Simulation summary

At the DFT (PBEsol) level, Au at the Co position (Au_{Co}) in NiCo (P-6m2, hexagonal) (1 in every 18 substituted) (remark: doubtful) shows a ΔE_sub of 0.8 eV.
According to PW91, Ga at the Sn position (Ga_{Sn}) in kesterite-type CZTS (1 in every 4 substituted) (remark: doubtful: it includes the strain energy of another functional's geometry) has a ΔE_sub of -0.7 eV.
At the PBE+D3 level, Ga substituting for Ge in GeSi2C2Sn (I-4m2) (1 in 5) (remark: doubtful: it includes the strain energy of another functional's geometry) shows a ΔE_sub of 0.3 eV.
According to DFT-LDA, P at the S position (P_{S}) (site 2 of 3) in Zr2S3Se (P3m1, trigonal) (1 in every 12 substituted) has a ΔE_sub of 2.1 eV.
According to DFT-LDA, P substituting for Si (next to 4 Si) in GeSi3 (P-4m2) (1 in 24) (remark: doubtful: it includes the strain energy of another functional's geometry) has a ΔE_sub of 0.2 eV.
According to DFT (PBE), Ag substituting for Co in half-Heusler MnCoSb (F-43m) (1 in 8) has a ΔE_sub of 1.2 eV.
According to DFT (PBE), Cl at the Se position (Cl_{Se}) in SnPbSSe (Pmm2, orthorhombic) (1 in every 8 substituted) has a ΔE_sub of -0.2 eV.
At the r²SCAN+D3(BJ) level, Sb at the Te position (Sb_{Te}) (site 5 of 7) in Mo2W2SeTe7 (Pm, monoclinic) (1 in every 14 substituted) shows a ΔE_sub of 0.9 eV.
At the LAK level, Nb at the Mo position (Nb_{Mo}) in MoWO6 (P4mm, tetragonal) (1 in every 4 substituted) (remark: doubtful: it includes the strain energy of another functional's geometry) shows a ΔE_sub of -0.2 eV.
According to PET-OMat-S (machine-learned potential), In at the Hg position (In_{Hg}) in HgKSb (P-6m2, hexagonal) (1 in every 8 substituted) has a ΔE_sub of 0.3 eV.
At the DFT (PBEsol) level, Ta at the W position (Ta_{W}) (site 1 of 3) in MoW3O12 (P4, tetragonal) (1 in every 6 substituted) shows a ΔE_sub of -0.5 eV.
At the MACE-MPA-0 (machine-learned potential) level, Al at the Zn position (Al_{Zn}) (site 4 of 4) in Zn4BeSeTe4 (Cm, monoclinic) (1 in every 12 substituted) shows a ΔE_sub of 0.5 eV.
At the PBE+D3(BJ) level, As at the Te position (As_{Te}) in Te2S (C2, monoclinic) (1 in every 16 substituted) (remark: doubtful: it includes the strain energy of another functional's geometry) shows a ΔE_sub of 0.2 eV.
At the PBE+D3(BJ) level, As substituting for Te (6-fold site) in InSbSeTe2 (R3m) (1 in 14) shows a ΔE_sub of 0.8 eV.
At the DFT (PBE) level, Bi at the Ge position (Bi_{Ge}) in a sheet of germanium diselenide (1 in every 12 substituted) shows a ΔE_sub of 0.2 eV.
At the DFT (PBEsol) level, Au at the Ag position (Au_{Ag}) (9-fold site) in AgYMg (P31m, trigonal) (1 in every 9 substituted) shows a ΔE_sub of -1.3 eV.